DFT results

Compound, Case, Method, Remark, Result
hydroxylated monoclinic HfO2(-111) with 2.3 terminal and 2.3 bridging OH/nm², "reaction O-H* + HfCp(NMe2)3 → O-Hf(NMe2)3* + CpH (first ligand exchange), in-plane supercell area 1.31 nm²", transition-state theory on HSE06-D3(BJ)//r2SCAN+rVV10, r2SCAN+rVV10 missed its lab check on barriers; a higher saddle may lie on the way; a lower path may exist, "log10 of the rate constant of crossing the barrier in s⁻¹ (from the adsorbed state, 100 °C) 3.3; log10 of the rate constant of crossing the barrier in s⁻¹ (from the adsorbed state, 200 °C) 5.3; log10 of the rate constant of crossing the barrier in s⁻¹ (from the adsorbed state, 300 °C) 6.6; log10 of the rate constant of crossing the barrier in s⁻¹ (from the adsorbed state, 400 °C) 7.5"
β-trisilicon tetranitride, "N self-interstitial, charge -2, spin 1/2, about C1 symmetry, nucleus: N with 3 Si at 1.76 to 1.83 Å, part of the defect and with the most spin", r2SCAN on HSE06 geometries, this charge is never the stable one; in a test radical the isotropic part was over 25% off the all-electron value, isotropic ¹⁴N hyperfine coupling a 33.4 MHz; axial ¹⁴N hyperfine coupling b (A∥ = a + 2b) 29.4 MHz
P21/c HfO2 with 6.25% of the cations replaced by Y and 6.25% by Nb, "fully relaxed, single Hf28Y2Nb2O64 SQS", r2SCAN, -, mean static permittivity (at fixed strain) 18.7; lowest principal static permittivity (at fixed strain) 15.2; middle principal static permittivity (at fixed strain) 19.6; highest principal static permittivity (at fixed strain) 21.4
"HI on an initially clean (010) face of NiSi, orthorhombic Pnma cell, shortest axis b", "coverage 0.89 per nm², reacted: split into I (on Si) and H (on Si), 1 I-H bond opened", vdW-DF2, not checked against measurements; the thin slab distorts; other products may be lower, reactive adsorption energy from the gas (negative if exothermic) -2.95 eV
BH3 adsorbed on Rh(111), -, rev-vdW-DF2, -, zero-point energy change on adsorption 0.01 eV; net Bader charge on the adsorbate -0.06 e; work function change on adsorption (one adsorbate per 1.01 nm²) -0.18 eV; highest harmonic wavenumber of the adsorbate 1828 cm-1
SiHBr2 on the Si/Ti-terminated C54 TiSi2(131) surface (a < b < c setting), -, rev-vdW-DF2, "this method missed its lab check; some starts fell apart, so it may be short-lived", "formation energy (against HBr(g), SiH4(g) and H2(g)) -3.77 eV"
MoOCl4 adsorbed on bare β-Mo2N(001), "coverage 0.69 per nm², intact", vdW-DF2, "the surface is metastable, as it has a lower form", shortest bond from adsorbate O to surface Mo 2.08 Å
Co(0001) with a quarter monolayer of N, -, r2SCAN+rVV10, the added element's arrangement is assumed, work function 5.61 eV